DFT results

With r2SCAN+rVV10, we obtain for the reaction HfCl4 → HfCl3* + Cl* at a full inhibitor layer of methanethiol (bound by MeSH + OH* → CH3S* + H2O; 3.3 per nm²) on amorphous HfO2 with 6.7 OH per nm² (1.19 nm² cell) (remark: not checked against measurements; one patch of a glass that a learned potential made) a reaction energy (from the separated reactants to the adsorbed products) of -1.54 eV.

Calculations on the reaction [C4H12NSi]* + RuCpEt(CO)2 → [C4H12NSi]Ru(C5H5)Et(CO)* + CO (RuCpEt(CO)2 = dicarbonyl(cyclopentadienyl)(ethyl)ruthenium) at a full inhibitor layer of bis(dimethylamino)dimethylsilane (bound by SiMe2(NMe2)2 + H* → SiC4H12N* + C2H7N; 2.1 per nm²) on amorphous SiO2 with 4.1 OH per 100 Å² of surface (lateral cell area: 1.45 nm²) with ωB97M-V//r2SCAN+rVV10 (remark: not checked against measurements; one patch of a glass that a learned potential made; the slab has a lower form) yield a reaction energy (from the separated reactants to the adsorbed products) of 0.45 eV and a reaction energy (from the separated reactants to the separated products) of 0.64 eV.

With r2SCAN+rVV10, we obtain for the reaction [C2H5S]* + MoCl5 → Cl* + [C2H5S]MoCl4* at a full inhibitor layer of diethyl disulfide (bound by Et2S2 → 2 C2H5S*; 2.8 per nm²), less one molecule per cell, on clean (100) surface of TiN (lateral cell area: 1.78 nm²) (remark: not checked against measurements; in the adsorbed product the ligand only bridges to the surface) a reaction energy (from the separated reactants to the adsorbed products) of -3.92 eV.